Computed values

optB88-vdW predicts that ordered HfS0.4Se1.6 (No. 164) has a heat of formation of -1.53 eV/atom.